First-principles data

Crystal	Symmetry	Case	Theory	Remark	vt (polycrystal) [km s⁻¹]	ΘD (elastic) [K]
Cu3O2	No. 166	-	DFT (PBEsol)	-	1.329	194.2
Zn6SSe2Te3	No. 38	-	PET-MAD-S 1.6+D3(BJ) (machine-learned potential)	-	2.230	255.1
Pt3AgAu	No. 1	-	EAM (force field)	-	1.552	209.5
Cr4Zn2CS	P-3m1	-	DFT (r2SCAN)	not the ground state; doubtful: it relaxed to a cell whose proportions differ from the given one's by over 8%	3.291	458.3
MgPd4Zn2Ga	No. 38	-	PET-OMat-S (machine-learned potential)	-	2.140	291.0
Co3AuAl4	P3m1	-	r2SCAN+rVV10	-	2.366	331.0
TaW2Mo5	No. 131	-	EAM (force field)	-	3.023	399.4
ordered Mg0.5Cd0.5Se	No. 38	-	DFT (PBEsol)	-	1.514	166.1
CdBr3	No. 5	-	DFT (PBEsol)	-	0.716	72.22
MgCrRh2	No. 123	-	hybrid DFT (HSE06)	-	3.009	410.9
Cr5Rh	No. 123	-	DFT (PBEsol)	doubtful	3.562	520.5
Ni8Al	No. 139	-	DFT (PBEsol)	-	3.405	515.8
Ba2NiO3F	No. 129	-	DFT (r2SCAN)	-	2.632	352.8
InAl3PAs3	No. 25	-	BEEF-vdW	-	3.104	354.5
FeGe2	No. 123	FM spin arrangement	DFT (PBEsol)	-	3.251	444.9
PbMg5Se6	No. 12	-	DFT (r2SCAN)	-	2.766	325.9
CuAg2NbS3Te	No. 9	-	PET-MAD-S 1.6 (machine-learned potential)	-	1.596	178.3
CuPdAu7	No. 163	-	PET-OMAD-S (machine-learned potential)	-	1.222	163.6
Mo2FePt9	No. 123	-	DFT (r2SCAN)	-	2.225	300.8
GdSc2ZnN	P4/mmm	-	DFT (PBEsol)	-	3.304	414.5
Mg4Pd3Cu	No. 65	-	PET-MAD-S 1.6 (machine-learned potential)	-	2.146	287.5
Sr2CrTaO6	No. 127	-	PET-OMat-S (machine-learned potential)	not the ground state	3.811	538.5
CaCu2SiSe3Te	No. 8	ordered Cm structure with 44% unlike-atom pairs	PET-MAD-S 1.6 (machine-learned potential)	doubtful	1.631	189.2
CaLuSi2	Amm2	-	DFT (PBEsol)	-	3.219	384.5